## double perovskite Sr2YSbO6
r2SCAN results
volume per atom: 14.1 Å³/atom